Computed values

At the PBEsol on HSE06 geometries level, Sc incorporated on the Al sublattice adjacent to Ti incorporated on the Al sublattice in 2H-AlN (-1 charge state, spin-1, near-Cs symmetry) shows a total spin population on the Al atoms of 0.21 electrons, a total spin population on the N atoms of 0.29 electrons, a total spin population on the Sc atoms of 0.25 electrons and a total spin population on the Ti atoms of 1.24 electrons.
According to PBEsol on HSE06 geometries, Mg on Al's site next to Zn on Al's site in alpha-Al2O3 (space group R-3c) (charge -1, spin 1/2, about C1 symmetry) (remark: HSE06, which gave the structure, may spread the hole too far) has a total spin population on the Al atoms of 0.00 electrons, a total spin population on the Mg atoms of 0.00 electrons, a total spin population on the O atoms of 0.88 electrons and a total spin population on the Zn atoms of 0.13 electrons.